Computed values

Q: What does PBEsol give for HfKCsF6 (space group P3m1, no. 156) (+2.4% equibiaxial strain in (0001), other strain components zero)?
A: The theoretical smallest direct gap is 7.056 eV.

Q: What does HSE06@PBE give for BiOF (space group R-3m, no. 166) (-3.6% equibiaxial strain in (0001), other strain components zero)?
A: The theoretical smallest direct gap is 4.403 eV.
As measured, unstrained BiOF (P4/nmm) has a band gap of 3.4 eV.

Q: What does PBE give for W2TeO9 (space group Cmmm, no. 65)?
A: The theoretical smallest direct gap is 1.481 eV.

Task: estimate the HSE06@PBE result for LuNaO2 (space group I41/amd, no. 141).
Answer: theoretical smallest direct gap 5.879 eV